Computed values

At the DFT (r2SCAN) level, AlP₃O₉ (aluminum metaphosphate) [P2₁/c] shows an electronic permittivity by r2SCAN of 2.05. At the DFT (r2SCAN) level, grumiplucite (Bi₂HgS₄) [C2/m] shows an electronic permittivity by r2SCAN of 10.02. According to DFT (r2SCAN), nepheline (NaAlSiO4) [P63] has an electronic permittivity by r2SCAN of 2.39. According to DFT (r2SCAN), Rb₂PaTaSe₆ [P6₃mc] has an electronic permittivity by r2SCAN of 9.92. At the DFT (r2SCAN) level, Tl₅YS₄ [P2/m] shows an electronic permittivity by r2SCAN of 9.13. According to DFT (r2SCAN), TaO₂F (tantalum dioxyfluoride) [P3₁21] has an electronic permittivity by r2SCAN of 3.72. At the DFT (r2SCAN) level, BaMg₂Si₂O₇ [C2/c] shows an electronic permittivity by r2SCAN of 2.72. At the DFT (r2SCAN) level, BaAlF₅ (barium pentafluoroaluminate) [P2₁2₁2₁] shows an electronic permittivity by r2SCAN of 2.21. At the DFT (r2SCAN) level, Ba₂HgWO₆ [R3̄] shows an electronic permittivity by r2SCAN of 5.05. At the DFT (r2SCAN) level, GaTaO₄ (gallium tantalate) [C2/m] shows an electronic permittivity by r2SCAN of 3.95. At the DFT (r2SCAN) level, K₃PdP₂I [P2₁/m] shows an electronic permittivity by r2SCAN of 5.20. According to DFT (r2SCAN), Sr₂Br₃ [P6₃mc] has an electronic permittivity by r2SCAN of 4.94.